1. N on O's site with added F near the interface of amorphous SiO2 on amorphous InGaZnO4, 6.5 Å into the amorphous InGaZnO4 from interface 1: TASK (remark: one site in one model; includes a wider rearrangement of the stack; an unsure charge correction; the same calculation in HSE06 missed its lab check) (+4/+3) charge transition level above the VBM of amorphous InGaZnO$_4$ 1.44 eV
2. O-site N with added H close to the a-Al$_2$O$_3$/a-InGaZnO$_4$ interface, 6.5 Å into the amorphous InGaZnO4 from interface 1: TASK (remark: one site in one model; a metastable level in HSE06; the glass itself may hold the carrier; the passivant doesn't stay bonded at the defect; the same calculation in HSE06 missed its lab check) (+1/0) charge transition level above the VBM of amorphous InGaZnO$_4$ 0.09 eV
3. near-interface C_O in an a-HfO$_2$/a-InGaZnO$_4$ stack, 3.1 Å into the amorphous InGaZnO4 from interface 1: r2SCAN (remark: one site in one model; one charge is only metastable; the glass itself may hold the carrier; includes a wider rearrangement of the stack; its depth differs with its charge; the same calculation in HSE06 missed its lab check) (+4/+3) charge transition level above the VBM of amorphous InGaZnO$_4$ 2.04 eV, (+3/+2) charge transition level above the VBM of amorphous InGaZnO$_4$ 1.80 eV